Within MACE-MPA-0+D3(BJ) (machine-learned potential), HfZrMoO6 (Cm) is found to have a cell volume per atom of 11.5 Å^3/atom.
V2Al3 (P4132) was studied in PET-OMat-S (machine-learned potential), where its cell volume per atom equals 14.9 Å^3/atom.